First-principles data

Ti2Si (space group I4/mcm, #140)
functional: PET-MAD-S 1.6 (machine-learned potential)
E_f: -0.71 eV/atom

In2Al2NSb3 (space group Amm2)
functional: PET-OMAD-S (machine-learned potential)
remark: without LO-TO splitting
highest optical phonon frequency at Γ: 852 cm⁻¹

WIr4Al5 (space group P4/mmm, #123)
functional: optB88-vdW
remark: doubtful: it includes the strain energy of another functional's geometry
E_f: -0.72 eV/atom

NbW5Mo2 (space group I4/mmm, #139)
functional: WC
cell volume per atom: 16.0 A^3/atom